Simulation summary

transition-state theory on optB88-vdW//r²SCAN+rVV10 gives the reaction HfCl4 → HfCl3* + Cl* at a full inhibitor layer of ethanol (bound by EtOH → C2H5O* + ½ H2; 6.7 per nm²) on bare TiN(100) surface (1.78 nm² cell, gas at 10 Pa) (remark: not checked against measurements; from a constrained structure, not a true saddle; the top may be a constrained point on the way into the layer; with estimated vibrations) an activation energy of the reaction from the adsorbed state, from the local Arrhenius slope at 250 °C of 1.42 eV, a log k (base 10, k in s⁻¹) for the surface reaction from the adsorbed state at 250 °C of -1.0, a log10 of the reverse rate constant in s⁻¹ at 250 °C of -1.3 and a log10 of the reaction probability at 250 °C of -14.0.